InAlTeS2 (space group Cm) by HSE06+D3(BJ) (remark: doubtful: the cell and its end members may not have kept one structure) → energy of mixing ΔE<sub>mix</sub> (reference states: InAlS<sub>3</sub> and InAlTe<sub>3</sub>, both in space group C2/m) 56.17 meV/atom
Al2 In2 S3 Te3 (space group Cm, monoclinic) by r2SCAN+D3(BJ) (remark: doubtful: the cell and its end members may not have kept one structure) → energy of mixing ΔE<sub>mix</sub> (reference states: InAlS<sub>3</sub> and InAlTe<sub>3</sub>, both in space group C2/m) 37.52 meV/atom